Calculated properties

Compound & System & Theory & Result \\
\hline
olivine-type Mg2SiS4 & S_Si center, in the growth that favours it most & r²SCAN with HSE06 band edges & formation energy with Fermi level at valence band top (charge -4) 14.06 eV \\
wadeite (K2ZrSi3O9) & F_O center, site 12i at 0.02 0.76 0.62, in the growth that favours it most & r²SCAN with HSE06 band edges & formation energy with Fermi level at valence band top (charge +1) -3.32 eV; formation energy with Fermi level at valence band top (charge 0) 2.51 eV; formation energy with Fermi level at valence band top (charge -1) 6.95 eV; formation energy with Fermi level at valence band top (charge -2) 13.86 eV \\